Simulation summary

Q: What does HSE06-D3(BJ)//r²SCAN+rVV10 give for the reaction Al-O-H* + SiH(NMe2)3 → Al-O-SiH(NMe2)2* + HNMe2 (next cycle's ligand exchange; following O-H* + AlMe3 → O-AlMe2* + CH4 and then O-AlMe2* + H2O → O-AlMe(OH)* + CH4 and then O-AlMe(OH)* + H2O → O-Al(OH)2* + CH4; the grafted Al is bonded to one O and one OH of the surface) on α-cristobalite SiO2(101) with 4.9 single silanols per nm² (1.63 nm² cell) (remark: r2SCAN+rVV10 missed its lab check on barriers; the saddle covers only part of the step; the starting surface has a lower form)?
A: The ΔE‡ relative to the adsorbed reactants is 0.91 eV, the energy of the activated complex with the isolated reactants taken as zero is -0.21 eV, the transition-state energy relative to the adsorbed products is 1.15 eV and the overall energy barrier including desorption (largest rise from any state to a subsequent one) is 0.91 eV.